r2SCAN + spin-orbit coupling gives electron carriers in ordered Sn$_{0.5}$Ge$_{0.5}$S (Pmc2$_1$) (remark: The undoped crystal's own electrons and holes change the coefficient by 10 μV/K or more up to 10¹⁸ per cm³ at 900 K, and the second set's often at heavier doping and lower temperature too. Those values hang on the gap, and on giving electrons and holes the same relaxation time. r2SCAN usually makes a gap too narrow. HSE06 gives these bands a gap of 1.28 eV) an absolute Seebeck coefficient S(T = 300 K) at doping level N = 1e+18 cm⁻³ of -466 μV/K, an absolute Seebeck coefficient S(T = 300 K) at doping level N = 1e+19 cm⁻³ of -275 μV/K, an absolute Seebeck coefficient S(T = 300 K) at doping level N = 1e+20 cm⁻³ of -116 μV/K and an absolute Seebeck coefficient S(T = 300 K) at doping level N = 1e+21 cm⁻³ of -45 μV/K.
r2SCAN+rVV10 predicts that Tl3TaSe4 (I-43m) has a highest lattice vibrational frequency of 284 1/cm, a highest zone-centre LO frequency of 284 1/cm, a phonon band centre of 97 1/cm, a T$_D$ derived from the average phonon frequency of 186 K, a width of the widest forbidden frequency range between phonon bands of 138 1/cm and an energy of zero-point lattice vibrations of 18.1 meV per atom.
HSE06 + spin-orbit coupling gives holes in BaCdSbF (P4/nmm) an absolute Seebeck coefficient S(T = 300 K) at doping level N = 1e+18 cm⁻³ of 453 μV/K, an absolute Seebeck coefficient S(T = 300 K) at doping level N = 1e+19 cm⁻³ of 256 μV/K, an absolute Seebeck coefficient S(T = 300 K) at doping level N = 1e+20 cm⁻³ of 80 μV/K and an absolute Seebeck coefficient S(T = 300 K) at doping level N = 1e+21 cm⁻³ of 35 μV/K.
r2SCAN predicts that Ag4Zn5 (I4/mmm) has a plasma frequency along the a axis of 8.9 eV and a c-axis plasma frequency of 9.0 eV.
HSE06 predicts that the P 2p3/2 XPS peak of O$_7$P$_2$V (P2$_1$) has a binding energy E$_B$ (E$_{VBM}$ = 0) of 130.71 eV.
HSE06 + spin-orbit coupling gives electron carriers in Ca$_6$HfO$_8$ (Fm$\bar{3}$m) an absolute Seebeck coefficient S(T = 300 K) at doping level N = 1e+18 cm⁻³ of -544 μV/K, an absolute Seebeck coefficient S(T = 300 K) at doping level N = 1e+19 cm⁻³ of -348 μV/K, an absolute Seebeck coefficient S(T = 300 K) at doping level N = 1e+20 cm⁻³ of -168 μV/K and an absolute Seebeck coefficient S(T = 300 K) at doping level N = 1e+21 cm⁻³ of -48 μV/K.
r2SCAN predicts that SrBi2O6 (P63/mcm) (at 600 K) has an upper cut-off frequency enclosing 50% of the integrated spectral thermal conductivity κ(ω) for 100 nm grains of 60 1/cm and an upper cut-off frequency enclosing 90% of the integrated spectral thermal conductivity κ(ω) for 100 nm grains of 235 1/cm.
HSE06 + spin-orbit coupling gives electron carriers in P$_4$Sr$_3$Zn$_2$ (C2/m) an absolute Seebeck coefficient S(T = 300 K) at doping level N = 1e+18 cm⁻³ of -472 μV/K, an absolute Seebeck coefficient S(T = 300 K) at doping level N = 1e+19 cm⁻³ of -296 μV/K, an absolute Seebeck coefficient S(T = 300 K) at doping level N = 1e+20 cm⁻³ of -111 μV/K and an absolute Seebeck coefficient S(T = 300 K) at doping level N = 1e+21 cm⁻³ of -14 μV/K.
r2SCAN predicts that Ca$_2$Ga$_2$GeO$_7$ (P2$_1$) has a refractive index with the optical electric field at polar angle 83° from the z-axis and azimuthal angle 180° from the x-axis of 1.768, a n (E ∥ b) of 1.778 and a refractive index with the optical electric field at polar angle 7° from the z-axis and azimuthal angle 0° from the x-axis of 1.779.
r2SCAN predicts that O$_{12}$PtY$_6$ (R$\bar{3}$) (remark: without LO-TO splitting) has a highest-frequency Γ mode without LO–TO splitting of 641 1/cm.
HSE06 predicts that AlGd$_3$NiS$_7$ (P6$_3$) has an optical permittivity ε$_{opt}$ of 6.43, a refractive index of 2.54, a birefringence Δn of 0.025, an electronic zero-frequency reflectivity R(0) of 0.189 and an electronic polarizability volume of 38.3 Å³ per formula unit.
r2SCAN gives Ir (P6$_3$/mmc) a ħω_p of 8.9 eV, a root mean square electron velocity on the Fermi surface of 0.67 ×10⁶ m/s, a density of states at the Fermi level for both spins of 0.95 per eV per atom, an electron–phonon coupling constant λ of 0.49, an electron-phonon coupling parameter for transport of 0.55 and an energy below which phonons contribute 50% of the transport coupling constant λ$_{tr}$ of 17 meV. As measured, Ir (Fm-3m) has an electron–phonon coupling constant of 0.33 (by McMillan's formula, from Tc and Debye temperature, assuming mu* = 0.13).